Crystal; Symmetry; System; Functional; Remark; ΔE_f [eV atom⁻¹]
Ba3Ni2O6; I4/mmm; -; PBEsol; -; -1.86
rhombohedral Sb2SeTe2; R3m; -; LDA; doubtful: it includes the strain energy of another functional's geometry; -0.16
trigonal SrCaAu2Pb2; P-3m1; -; TPSS; doubtful: it includes the strain energy of another functional's geometry; -0.53
rhombohedral CuCPS; R3m; -; MS2; -; 0.65
CdPbHg6Se8; Pm; -; PET-OMat-S (machine-learned potential); -; -0.26
orthorhombic Pt3Ni3Zn2; Pmmm; -; LDA; doubtful: it includes the strain energy of another functional's geometry; -0.24
tetragonal CrNi4Au3; I4/mmm; -; PET-OMat-S (machine-learned potential); -; 0.09
tetragonal MgPt2Al; P4/mmm; -; MS-PBEl; -; -1.03
tetragonal Fr2PtH4; I4/mmm; -; PBEsol; -; -0.37
ZrZnSnAl; Pmmm; -; PET-OMat-S (machine-learned potential); -; -0.31
triclinic YSc2GaN4; P1; 54% unlike-species pairs, P1 ordering; TM; doubtful: it includes the strain energy of another functional's geometry; -1.41
tetragonal Rb2TiWN4; I-4; -; HSE06; -; -0.81